Computed values

* reaction Mo((CH3)3CN)2Cl2(g) + 2 Zn(C2H5)2(g) → Mo(s) + 2 Zn(C2H5)Cl(g) + 2 CH3C(CH2)CH3(g) + 2 C2H4(g) + 2 H2(g) + N2(g): ωB97M-V with measured sublimation enthalpies (remark: this method missed its lab check) reaction enthalpy at 298 K 0.28 eV
* the reaction Ru(cymene)(chd)(g) + 16 (CH3)2NNH2(g) → Ru(s) + 16 CH3NCH2(g) + 16 HCN(g) + 27 H2(g), chd: 1,3-cyclohexadiene, cymene: p-cymene: CCSD(T) with measured sublimation enthalpies reaction enthalpy at 298 K 20.09 eV
* reaction Ir(MeCp)(chd)(g) + 63/2 H2O2(g) → Ir(s) + 12 CO2(g) + 39 H2O(g), chd: 1,3-cyclohexadiene: ωB97M(2) with measured sublimation enthalpies (remark: the same calculation in ωB97M-V missed its lab check) reaction enthalpy at 298 K -104.07 eV
* deposition of NbSi2(s) from NbCl5(g) and 13/4 SiH4(g), releasing 5/4 SiCl4(g) and 13/2 H2(g): CCSD(T) with measured sublimation enthalpies and rev-vdW-DF2's formation energy of the solid reaction enthalpy at 298 K -3.70 eV
* formation of solid rhodium from RhF6(g) and 3 H2(g) with release of 6 HF(g): ωB97M-V with measured sublimation enthalpies (remark: this method missed its lab check) reaction enthalpy at 298 K -10.55 eV